{"formula": "La2TiS5", "sg": "Pnma", "xc": "r2SCAN", "effective electron mass in the b direction [m0]": 3.2, "electron effective mass me* along the c direction [m0]": 5.9, "effective electron mass in the a direction [m0]": 18}
{"formula": "CsErCdTe3", "sg": "Cmcm", "xc": "r2SCAN+rVV10", "effective electron mass in the a direction [m0]": 0.21, "electron effective mass me* along the c direction [m0]": 1.2, "effective electron mass in the b direction [m0]": 3.2}
{"formula": "NpO2Br2", "sg": "I4/mmm", "xc": "r2SCAN+rVV10", "in-plane electron effective mass m*ab [m0]": 1.5}
{"formula": "C8H14Cl4CuN4S2", "sg": "P-1", "xc": "r2SCAN+rVV10", "effective electron mass in the a direction [m0]": 3.1, "effective mass mn* for electrons 5° away from [01−1] [m0]": 47}